First-principles data

## GaN, substitutional potassium on the gallium site, charge -1, spin 1/2, about Cs symmetry, nucleus: Ga with 4 N at 1.93 to 1.94 Å, 1.94 Å from the atom with the most spin, mean of 2 alike
r²SCAN on HSE06 geometries results
remark: the isotropic part lacks core polarization; in a test radical the isotropic part was over 25% off the all-electron value
⁶⁹Ga isotropic hyperfine coupling: -85.5 MHz
⁶⁹Ga anisotropic hyperfine parameter b (A∥ = a + 2b): -1.90 MHz

## beta-Ga₂O₃, complex formed by substitutional silicon on the gallium site and substitutional beryllium on the gallium site, charge +1, spin 1/2, on the Ga site with 4 O at a mean 1.84 Å and the Ga site with 4 O at a mean 1.84 Å, about Cs symmetry, nucleus: Ga with 6 O at 1.92 to 2.08 Å, 4.2 Å from the atom with the most spin, mean of 2 alike
DD-PBE0 on HSE06 geometries results
remark: the isotropic part lacks core polarization
⁶⁹Ga isotropic hyperfine coupling: -3.00 MHz
⁶⁹Ga anisotropic hyperfine parameter b (A∥ = a + 2b): 0.22 MHz